DFT results

rVV10 run on BP [P63/mmc] finished: c44 = 6.08 GPa, Poisson's ratio (Voigt–Reuss–Hill average) = 0.230 [experimental value: BP (F-43m): Poisson's ratio = 0.19]
r²SCAN run on tetragonal Fe6GeSi [P4/mmm], +1% (001) biaxial strain finished: net magnetic moment μ = 1.91 μB/atom
GGA-PBEsol run on cubic RuSi2 [Fm-3m] finished: wavenumber of the lowest-lying optical phonon at the Brillouin zone centre (negative if imaginary) = 264.5 1/cm
GGA-PBE run on rhombohedral Ni4GeSi3 [R3], -3% (0001) biaxial strain finished: electronic DOS in a window of about ±0.2 eV centered on the Fermi energy = 0.451 states/eV per atom, strain energy per atom = 17.14 meV per atom, average in-plane stress (tensile positive) = -7.389 GPa
LAK run on hexagonal GeO2, +3% biaxial strain parallel to (0001), zero out-of-plane strain finished: strain energy per atom = 4.715 meV per atom, average in-plane stress (tensile positive) = 2.380 GPa
rVV10 run on hexagonal BiTeF [P6_3mc] finished: heat of formation = -1.17 eV atom⁻¹
DFT-LDA run on orthorhombic CrSb2 [Fdd2], -3% (010) biaxial strain finished: electronic DOS in a window of about ±0.4 eV centered on the Fermi energy = 0.379 states/eV per atom, highest spin moment of any atom = 2.956 μB [experimental value: unstrained CrSb2 (phase not stated): ordered moment = 1.94 μB (for Cr, 4 K, neutron diffraction)]
DFT-LDA run on zinc-blende GaAs [F-43m], +1.5% biaxial strain in the (110) plane finished: strain energy per atom = 4.859 meV per atom, average in-plane stress (tensile positive) = 2.302 GPa